First-principles data

Q: What does AM05+SOC give for LaAlSi (No. 187) (constrained to the LaAlGe lattice) (remark: doubtful)?
A: The mean Fermi velocity ⟨v$_{F}$⟩ is 3.293 10⁵ m/s.

Task: estimate the HSE06 result for Ag2InGa (P4/mmm) (remark: doubtful).
Answer: mean Fermi velocity ⟨v$_{F}$⟩ 12.16 10⁵ m/s